bare TiN(100) surface, reaction NMe3 → C3H8N* + H* (by C-H scission, with the H going to the surface's N; NMe3 = trimethylamine), 1.16 nm² cell; r2SCAN+rVV10 (remark: this method missed its lab check on barriers); activation energy from the adsorbed state 1.48 eV; ΔE_TS (vs. separated reactants) 0.36 eV
beta-N4Si3, silicon-carbon pair (Si_{N}–C_{N}), charge 0, on the N site with 3 Si at 1.73 Å, atom: C with 4 Si at 1.86 to 1.93 Å, part of the defect; r2SCAN ΔSCF (remark: such values missed their lab check); C 1s core-level binding energy shift relative to substitutional C on the Si site in charge state 0 -6.65 eV; initial-state C 1s binding-energy shift with respect to the C_Si defect with charge 0 -6.28 eV; final-state component of the C 1s CLS (vs. C_Si with q = 0) -0.37 eV
tetragonal BaO3Ti in P4mm, interstitial fluorine (F_{i}); DD-RSH-CAM (remark: the perfect host is probably unstable at 0 K; a lower state may be missing; the guest may have taken a host atom's site; a further charge may be stable; this method missed its lab check); most positive stable charge state 2 e
gas-phase dissociation FeCpH(CO)2 → FeCp(CO)2 + H; PBE0-D3(BJ)//ωB97X-D3(BJ) (remark: not checked against measurements); bond dissociation energy (BDE) at 0 K 2.47 eV
SiHCH3* dissociation to CH3* + SiH* on NiSi2(111)-Si; rev-vdW-DF2 (remark: this method missed its lab check); barrier height from the adsorbed reactant to the transition state 1.30 eV
Al3Ni2 in P-3m1, C substituting for Ni in an off-center position; r²SCAN (remark: not checked against measurements); defect formation energy relative to the lowest-energy C site at the Ni-rich limit where a native defect becomes spontaneous 0.33 eV; defect formation energy relative to the lowest-energy C site at the Al-rich limit where a native defect becomes spontaneous 0.00 eV; relative formation energy of C (most stable site = 0) at chemical potentials midway between the two limits 0.00 eV
an adlayer of CH3C on Al-terminated Al3Ti(110), 1.4 nm² cell; RPBE//rev-vdW-DF2 (remark: not checked against measurements; the surface itself rearranges; at best metastable in rev-vdW-DF2); average formation energy per adsorbate with respect to CH4 and H2 gases, 8.6 adsorbates/nm² 3.27 eV
amorphous SiO2 with 4.1 OH per 100 Å² of surface, reaction O-H* + Mo(NtBu)2(NMe2)2 → O-Mo(NtBu)2(NMe2)* + HNMe2 (Mo(NtBu)2(NMe2)2 = bis(tert-butylimido)bis(dimethylamido)molybdenum) at a full inhibitor layer of acetic acid (bound by AcOH + OH* → C2H3O2* + H2O; 3.4 per nm²), 1.45 nm² cell; ωB97M-V//r2SCAN+rVV10 (remark: not checked against measurements; one patch of a glass that a learned potential made; the slab has a lower form); reaction energy to the adsorbed products, relative to the separated reactants -0.55 eV
supported W_6 cluster on a single layer of WS2, lowest form found, unreacted with the surface; PBEsol (remark: the same calculation in r2SCAN+rVV10 missed its lab check; rests on an intact structure that is metastable against reacting with the surface); detachment energy of one atom to an isolated adatom 6.13 eV; reaction energy for dissociation into adsorbed fragments of 3 and 3 atoms 7.84 eV
amorphous mixed oxide of indium, gallium and zinc in the atomic proportions 5:1:3, O atom (bonded to 3 In and 1 Zn; 2.64 Å from the defect) (the higher in shift of 2 such) at an O vacancy holding one H (charge +1; as H on metal; the missing O was bonded to 3 In and 1 Ga; nearest metals Ga at 1.8 Å, In at 2.2 Å, In at 2.3 Å, In at 2.3 Å and In at 3.4 Å); r²SCAN (remark: not checked against measurements; a learned potential made the glass; without the cell's charged background, about 0.2 eV higher per unit of positive charge; with the core hole its sign may differ); initial-state ΔBE(O 1s) vs. the O mean in the defect-free film 0.29 eV; initial-state ΔBE(O 1s) vs. the same atom without the defect 0.36 eV
sp²-hybridized amorphous BN, one Ar atom; transition-state theory on r2SCAN on r2SCAN+rVV10 geometries (remark: not checked against measurements; the glass is a bond-switching model; uncertain by an order of magnitude or more; a real film may be far more permeable; in some cells counted from a lower form of the glass, or one of the path's saddles is unconfirmed, so the barrier may be too low); log10 P (P in mol m⁻¹ s⁻¹ Pa⁻¹, dilute gas, 25 °C, median of 5 cells) -77.0; log10 P (P in mol m⁻¹ s⁻¹ Pa⁻¹, dilute gas, 200 °C, median of 5 cells) -53.7; log10 P (P in mol m⁻¹ s⁻¹ Pa⁻¹, dilute gas, 400 °C, median of 5 cells) -41.9
gaseous [Y(SMe)3]2; PBE0-D3(BJ); molecular dipole moment 0.02 D; HOMO energy level -6.57 eV; theoretical ΔE_HOMO-LUMO 4.70 eV; vibrational zero-point energy 616.9 kJ mol⁻¹; S°(298 K) 740 J/(mol K); harmonic vibrational frequency of the most intense IR band 351 cm^-1
H_i in a-In-Ga-Zn-O (In:Ga:Zn = 1:1:4), 156-atom sample no. 1; HISS + transition-state theory with r2SCAN prefactors (remark: a learned potential made the glass; the activation energy is too high, to judge by measurements; the highest saddle's energy is only estimated); E_a(D) of the defect (q = +1, 100–400 °C) 1.27 eV; log10 of the diffusion prefactor in cm²/s (charge +1, 100 to 400 °C) -0.5
the reaction CHOH* → HCO* + H* on Si-terminated MnP-type RhSi(011) (axes b < a < c); RPBE//rev-vdW-DF2; barrier height from the adsorbed reactant to the transition state 0.43 eV
perovskite-type CaHfO3, (111) film at -2% biaxial strain, space group P21/c, pseudocubic axes a ≤ b ≤ c; PBEsol on r2SCAN+rVV10 geometries (remark: not checked against measurements); mean O Born charge Z* parallel to a -2.64 e; ⟨Z*_bb⟩ of O -2.69 e; Born effective charge along c averaged over all O ions -2.69 e
the reaction Rh(MeCp)(chd)* + O* → Rh(chd)* + cyclo[C(CH3)(O)CHCHCHCH]* on Rh(211), chd: 1,3-cyclohexadiene; r2SCAN+rVV10//rev-vdW-DF2 (remark: this method puts whole depositions too far uphill; the slab's lower magnetic state isn't used); energy of reaction with all species adsorbed separately -1.17 eV
hydroxylated monoclinic ZrO2 (-111) surface with a bridging OH density of 4.5 nm⁻², reaction [C4H10O3P]H* + Hf(NMe2)4 → [C4H10O3P]Hf(NMe2)3* + HNMe2 (Hf(NMe2)4 = tetrakis(dimethylamido)hafnium) at a full inhibitor layer of butylphosphonic acid (bound by BuPO3H2 + OH* → PC4H10O3* + H2O; 4.5 per nm²), less one molecule per cell,, 1.33 nm² cell, gas at 10 Pa; transition-state theory on r2SCAN+rVV10 (remark: not checked against measurements; a chelated product may be lower; the reference layer relaxed to a lower form; with estimated vibrations); E_a for desorption of the gaseous product (Arrhenius, 250 °C) 0.84 eV; log10(A_des / s⁻¹) for the gaseous product at 250 °C 19.5; log10(k_des/s⁻¹) of the gaseous product at 250 °C 11.4
SiON wet-etch step in which OH⁻ cleaves the Si-O bond of the model cluster Si(NH2)3-OSiH3 in water, 3 further explicit waters, etchant at 1 mol/L, associative path; PBE0-D3(BJ)/SMD//B3LYP-D4 (remark: this method missed its lab check); free energy of activation ΔG_act (25 °C, max. rise from reactants or any prior minimum) 66.9 kJ mol⁻¹; base-10 logarithm of the per-bond Eyring rate in s⁻¹ at 25 °C and an etchant concentration of 1 mol L⁻¹ 1.1
antipolar orthorhombic Pbca Hf0.5Zr0.5O2 with cation fractions of 6.25% aluminum and 6.25% tantalum, stress-free, one quasi-random Hf14Zr14Al2Ta2O64 cell; r²SCAN (remark: not checked against measurements); total energy difference with respect to the polar Pca2_1 polymorph 10.7 meV per formula unit
the gas-phase reaction [AlMe2(OAc)]2 → 2 AlMe2(OAc); a collision-limit estimate on ωB97M-V//PBE0-D3(BJ) (remark: not checked against measurements); log10(k∞,max/s⁻¹) at 200 °C 5.8; log10(k∞,max/s⁻¹) at 300 °C 8.1; log10(k∞,max/s⁻¹) at 400 °C 9.7
Al5W in P6322, 0.2 at.% excess W; RPBE + transition-state theory with r2SCAN vibrations (remark: the same calculation in r2SCAN missed its lab check on diffusion in compounds; a lower path may exist); E_a of Al net-transport diffusivity (not tracer) at 300 °C, ∥ c 1.71 eV; log10 of the mass-transport (non-tracer) diffusion coefficient of Al along the c axis in cm²/s at 100 °C -24.8; log10 of the mass-transport (non-tracer) diffusion coefficient of Al along the c axis in cm²/s at 300 °C -16.7; log10 of the mass-transport (non-tracer) diffusion coefficient of Al along the c axis in cm²/s at 400 °C -14.5
otherwise clean Si(001)-2×1, reaction BCl* → B* + Cl* (decomposition of an adsorbed fragment; the group's Cl moves to a surface Si atom that is bonded to its site) bridging neighbouring atoms of two dimers in one row (Si and Si), 2.36 nm² cell; r2SCAN+rVV10 (remark: the surface rearranged as it relaxed); ΔE_ZPE of activation -0.04 eV
the reaction 4/9 CoAl(s) + AlH(CH3)2(g) → 2/9 Co2Al5(s) + 1/12 Al4C3(s) + 7/4 CH4(g); r2SCAN+rVV10//rev-vdW-DF2 (remark: this method missed its lab check, putting depositions too far uphill); ZPE-uncorrected reaction energy (electronic energies only) -1.96 eV; reaction Gibbs energy at 200 °C with all gaseous species at partial pressures of 1 bar -1.96 eV; reaction Gibbs energy at 300 °C with all gaseous species at partial pressures of 1 bar -1.98 eV; reaction Gibbs energy at 400 °C with all gaseous species at partial pressures of 1 bar -2.00 eV
a single Cu adatom at an A step (with a square microfacet) of Al(111); transition-state theory on r2SCAN+rVV10 (remark: this method missed its lab check on barriers; the prefactor is assumed, and may be tenfold off; only a scale, as the barrier is under 3 kT); single-path rate of adatom descent at the step via atomic exchange at 25 °C 2.2e+12 s⁻¹; single-path rate of adatom descent at the step via atomic exchange at 100 °C 2.2e+12 s⁻¹; single-path rate of adatom descent at the step via atomic exchange at 250 °C 2.3e+12 s⁻¹; single-path rate of adatom descent at the step via atomic exchange at 400 °C 2.3e+12 s⁻¹
AlCl3 adsorbed on bare anatase TiO2(101), coverage 0.86 per nm², intact; RPBE-D3//r2SCAN+rVV10 (remark: not checked against measurements); ΔE_ads relative to ½ Al2Cl6(g) -1.70 eV
layer-ordered Sc-substituted GaN (layered hexagonal, no buckling allowed, 50 cation% Sc in total, all in alternate basal planes), stress-free, Ga24Sc24N48 cell; r²SCAN; unit-cell dimension a 3.546 Å; c-axis lattice parameter 4.487 Å
Ru(0001) (clean surface), ordered monolayer of the alcohol C12H26O (R-OH → RO* + ½ H2, R = dodecyl), 3.97 molecules per nm², 1 per cell; optB88-vdW on rev-vdW-DF2 geometries (remark: not checked against measurements); monolayer formation energy per molecule from the uncoated substrate and the vapor (negative values favorable) -2.15 eV
amorphous mixed oxide of indium, gallium and zinc in the atomic proportions 1:2:1, Ga atom (bonded to 4 O at 1.84 to 1.91 Å), defect-free, quenched sample 2; HSE06 on r2SCAN geometries (remark: such values missed their lab check; a learned potential made the glass); ⁷¹Ga QCC (C_Q) -14.0 MHz
amorphous InGaZnO4 of low density (4.75 g/cm³), O vacancy (charge +1; the missing O was bonded to 2 In and 1 Ga; nearest metals Ga at 1.8 Å, In at 2.1 Å, Zn at 3.3 Å, In at 3.5 Å and In at 3.7 Å); LAK on r2SCAN geometries (remark: not checked against measurements; a learned potential made the glass; this form is never the stable one in HSE06); square root of the second central moment of the full EPR spectrum due to In, Ga and H hyperfine interactions 135.0 mT; rms EPR linewidth ΔB_rms (whole pattern, In, Ga and H hyperfine structure, top-contributing nucleus left out) 40.9 mT; participation ratio (PR) of the spin density as a fraction of a roughly 170-atom cell 0.049
Mo(110), with half a layer of O in threefold hollows (2×1), F atom (bonded to Hf, and to Mo of the surface; one of 2 alike) of intact adsorbed HfF4, coverage 0.89 per nm²; RPBE ΔSCF on r2SCAN+rVV10 geometries (remark: its lab check passed, but had no case like this); F 1s XPS peak position on a Fermi-referenced binding-energy scale calibrated with one measured line 684.51 eV
HCHO adsorbed on amorphous HfO2 with 6.7 OH per nm², coverage 0.84 per nm², reacted: CH3O2 (with OH from the surface, on Hf); HSE06-D3//r2SCAN+rVV10 (remark: not checked against measurements; one small patch, and a learned potential made the glass; other products may be lower); reactive adsorption energy E_ads vs. gas-phase adsorbate (more negative = stronger binding) -1.16 eV
Ga/1T-TiS2 monolayer with one upper-face S monovacancy (one Ga atom, no substrate), at the transition state for passing through; r2SCAN+rVV10; z − z_mid, with z_mid the mid-plane of the sheet -1.26 Å; Bader charge of Ga 0.63 e; d_min(Ga–S) 2.18 Å; d_min(Ga–Ti) 2.66 Å; ΔE_def(sheet) 2.26 eV